Within r2SCAN, O impurity at the Sigma 11 (113) symmetric tilt boundary about [1-10] in fcc Ir (solute at the most compressed Ir site of the GB, 1 atom per 0.86 nm²) (remark: this method missed its lab check; the solute relaxes over 1 Å off that site) is found to have a segregation energy ΔE_seg from a bulk Ir substitutional site (negative if bound) of -0.01 eV.